{"compound": "4H-SiC", "space_group": "P63mc", "system": "Ba on Si's site, on the 2a site with 4 C neighbours at a mean 1.88 Å", "method": "HSE06", "distance from the Ba atom to its nearest neighbour, C (charge -1) [Å]": 2.39, "displacement of the Ba atom from the lattice site (charge -1) [Å]": 0.15, "distance from the Ba atom to its nearest neighbour, C (charge -2) [Å]": 2.41, "displacement of the Ba atom from the lattice site (charge -2) [Å]": 0.08}